Computed values

| Formula | Space group | Theory | Computed band gap [eV] |
|---|---|---|---|
| ZrTe₃O₈ | Ia3̄ | HSE06 | 5.2 |
| Bi₃FeMo₂O₁₂ | C2/c | r²SCAN0 | 4.8 |